Computed values

compound, system, functional, remark, optical effective mass of the holes [m_e], unscreened plasma energy [eV]
P-4m2 phase of InAlP2 with magnesium substituted for 6.25% of its aluminum atoms (6.8×10²⁰ dopants per cm³), "ordered alloy, periodic dopants in charge state q = 0, undoped lattice parameters from r2SCAN, w/o SOC", HSE06 on r²SCAN geometries, this method missed its lab check, 0.634, 1.22
BP (space group F-43m) doped with C to 2.7×10²¹ cm⁻³ (6.25% substitution of P), "regularly spaced neutral dopants, constrained to the pristine r2SCAN cell, no SO coupling", LAK on r²SCAN geometries, the same calculation in HSE06 missed its lab check, 0.452, 2.86